- (110) tetragonal InLiO surface (#123), 10.4 Å thick: r2SCAN+rVV10 WF 3.86 eV
- (100) tetragonal ThCu2Si2 surface (#129), 6.1 Å thick: r2SCAN+SOC WF 4.07 eV
- (100) D023 zirconium trialuminide surface (#139), 8.0 Å thick: GGA-PBE WF 4.25 eV; vs experiment: ZrAl3 (phase not stated): work function = 3.31 eV (1400 K, approximate)
- TiSSe, 2D form: r²SCAN (remark: doubtful) WF 5.48 eV
- CoPtGeSi (P21), (100) surface, 4.8 Å film: r²SCAN WF 4.86 eV
- hexagonal TaSSe (#186), 2D form, layer count 1: vdW-DF-C09 (remark: doubtful) WF 5.72 eV
- HfZrS2Te2, Cl substituting for S (next to 2 Hf and 1 Zr) in a sheet, 1 in 12: r²SCAN (remark: doubtful) WF 4.68 eV
- ZrTiSe4 (P2/m), sheet, 2 layers: PBE+D3(BJ) WF 5.36 eV
- NiPd (P-3m1), (10-10) surface, 9.3 Å film: GGA-PBE WF 5.01 eV
- (100) tetragonal Sc2Ni2Sn surface (#127), 10.5 Å thick: r²SCAN WF 3.17 eV
- monoclinic VSn2S3Se3 (#8), 2D form, 2L: PBE+D3(BJ) WF 5.49 eV
- (11-20) trigonal TiCuAl3 surface (#156), 6.2 Å thick: GGA-PBE WF 4.29 eV
- Rh (Fm-3m), (001) surface, 20.9 Å film: GGA-PBE WF 5.08 eV; vs experiment: Rh (Fm-3m): work function = 4.58 eV (carefully out-gassed surface, thermionic emission)
- (010) monoclinic Ca2WN2 surface (#12), 5.2 Å thick: RPBE WF 1.67 eV
- (001) monoclinic Ta6Mo surface (#12), 7.2 Å thick: GGA-PBE WF 3.82 eV
- (100) orthorhombic MgZr2TiBi2 surface (#71), 6.3 Å thick: GGA-PBE (remark: doubtful: the cell's symmetry or starting geometry may have kept it from a lower structure) WF 3.76 eV
- (10-10) hexagonal Ta2V3Si surface (#194), 4.3 Å thick: GGA-PBE WF 4.32 eV
- Ni2GeSi (P21), (001) surface, 9.1 Å film: LDA WF 4.80 eV
- (110) tetragonal CoAu surface (#123), 5.9 Å thick: r²SCAN WF 4.91 eV
- Hf2ZrCN2 (I4mm), (110) surface, 6.8 Å film: GGA-PBEsol WF 2.70 eV
- (0001) trigonal Cu2HfP2 surface (#164), 6.1 Å thick: GGA-PBEsol (remark: doubtful) WF 4.26 eV
- manganese antimonide, film, in (11-20) orientation,, approximately 8 Å thick, with Ti on the outermost Mn sites: GGA-PBEsol WF 4.15 eV
- (100) C54 titanium digermanide surface, 7.4 Å thick: GGA-PBE WF 3.82 eV
- (110) monoclinic Ni3Cd2Sn2 surface (#12), 3.9 Å thick: LDA WF 4.34 eV